DFT results

According to r²SCAN, B on Al's site next to Ga on Al's site in wurtzite AlN in P63mc (charge 0) has a net atomic charge from Bader analysis for one N atom 1.0 Å from the center of the defect of -2.14 e, a net atomic charge from Bader analysis for one N atom 2.1 Å from the center of the defect of -2.20 e, an avg. Bader charge (2 N sites, 2.3 Å from defect center) of -2.34 e, an avg. Bader charge (4 Al sites, 2.6 Å from defect center) of 2.41 e, a net atomic charge from Bader analysis for one N atom 3.0 Å from the center of the defect of -2.35 e and an avg. Bader charge (2 N sites, 3.1 Å from defect center) of -2.21 e.